Calculated properties

crystal, symmetry, system, method, result
Au1 F6 O2, P-1, at 2 GPa, HSE06+D3(BJ), lowest ω_opt(Γ) (< 0 if imaginary) 87.49 cm-1
Si8 Ti1 V1 W2, P4/mmm, -, DFT (PBEsol), theoretical bandgap energy 0.00 eV